Calculated properties

1. Au3CuSr4 (Pmm2): r2SCAN meta-GGA interband part of Im ε(ω) at a photon energy of 3 eV 5.4, interband part of Im ε(ω) at a photon energy of 5 eV 3.9
2. La2Au5Si3 (Ibam): r2SCAN meta-GGA D(E_F) 0.42 per eV per atom